Computed values

r²SCAN+rVV10 predicts that a Cr adatom on W(110) (remark: functionals disagree on its spin) has a minimum adatom–W distance in the ground-state adsorption geometry of 2.60 Å, a Δz from the clean surface's topmost atom, at the most stable binding site of 2.03 Å, a Bader charge in the most favourable adsorption site of 0.34 e and an adatom local spin magnetic moment, magnitude, by Hirshfeld analysis at the energetically most favorable site of 3.87 Bohr magnetons. r²SCAN+rVV10 predicts that a single Ta adatom on the adsorbate-free W-terminated WC(0001) face has a shortest distance to an W atom at the transition state of the lowest-barrier hop of 2.51 Å, a vertical distance above the clean surface's outermost atom at the saddle of the minimum-barrier hop of 1.99 Å, a q_Bader(TS), lowest-barrier hop of 0.21 e and a magnitude of the adatom's Hirshfeld magnetic moment (spin only) at the easiest hop's transition state of 0.51 Bohr magnetons. r²SCAN+rVV10 predicts that the Mo adatom on pseudomorphic 2 ML W/Ru(0001) (remark: the added element's arrangement is assumed) has a shortest distance to an W atom at the transition state of the lowest-barrier hop of 2.44 Å, a vertical distance above the clean surface's outermost atom at the saddle of the minimum-barrier hop of 1.78 Å, a q_Bader(TS), lowest-barrier hop of 0.01 e and a magnitude of the adatom's Hirshfeld magnetic moment (spin only) at the easiest hop's transition state of 0.00 Bohr magnetons.